{"compound": "Pb₃CdSSe₃", "space_group": "P4mm, no. 99", "method": "LDA", "calculated band gap [eV]": 0.00}
{"compound": "Al₇N₃P₃As", "space_group": "Imm2, no. 44", "system": "fixed Ga₇N₃P₃As cell", "method": "HSE06", "calculated band gap [eV]": 0.72}
{"compound": "CoIrAgAl₃", "space_group": "I4/mmm, no. 139", "method": "r2SCAN", "calculated band gap [eV]": 0.00}
{"compound": "C₂₆H₈F₄N₄S₂", "space_group": "P2₁/c, no. 14", "system": "at 0.5 GPa", "method": "sX-LDA", "calculated band gap [eV]": 0.48}
{"compound": "Ti₇InN₂", "space_group": "Fm3̄m, no. 225", "method": "PBEsol+SOC", "calculated band gap [eV]": 0.00}
{"compound": "MoRh₆Ga", "space_group": "P4/mmm, no. 123", "system": "+2.4% strain applied along the [100] axis", "method": "HSE06", "calculated band gap [eV]": 0.00}
{"compound": "zirconium triselenide (ZrSe₃)", "space_group": "Cmcm, no. 63", "method": "rev-vdW-DF2", "remark": "doubtful: the gap is so narrow that the bands may be crossed or inverted", "calculated band gap [eV]": 0.02, "measured": "ZrSe3 (ZrSe3 type, P21/m): optical gap 1.25 eV"}
{"compound": "SiCl₃At", "space_group": "Pmn2₁, no. 31", "method": "HSE06+D3", "calculated band gap [eV]": 4.74}
{"compound": "Y₃MnAl₃SiGe", "space_group": "P6̄, no. 174", "system": "nonmagnetic calculation", "method": "HSE06", "calculated band gap [eV]": 0.00}
{"compound": "hafnium(IV) oxide (HfO₂)", "space_group": "Fm3̄m, no. 225", "system": "fixed NpO₂ cell", "method": "HSEsol", "calculated band gap [eV]": 4.75, "measured": "unstrained HfO2 (amorphous): band gap 5.7 eV (electron energy loss spectroscopy)"}
{"compound": "ordered Mg₀.₅Zn₀.₅Se₀.₇₅Te₀.₂₅", "space_group": "C2, no. 5", "method": "PBE0", "calculated band gap [eV]": 3.41}
{"compound": "BaMn2As2O", "space_group": "P4/mmm", "system": "spins parallel", "method": "HSE06", "calculated band gap [eV]": 0.00}